{"formula": "ScNbRuIn", "sg": "P4mm, No. 99", "xc": "PET-MAD-S 1.6 (machine-learned potential)", "lowest optical phonon at the zone centre (negative if imaginary) [cm⁻¹]": 87.88}